DFT results

| Compound | Space group | Theory | Result |
|---|---|---|---|
| Cs₂RbAu₃Bi₂ intermetallic | R3̄m, #166 | r2SCAN+rVV10 | mean Bader basin volume (Cs) 36.4 Å³; mean Bader basin volume (Rb) 33.7 Å³; mean Bader basin volume (Au) 31.6 Å³; mean Bader basin volume (Bi) 43.6 Å³ |
| Pb₂Mn(BO₃)₂ | C2/m, #12 | r2SCAN+U | nearest neighbours (B–O) 1.37 Å; nearest neighbours (Mn–O) 2.15 Å; nearest neighbours (Pb–O) 2.59 Å |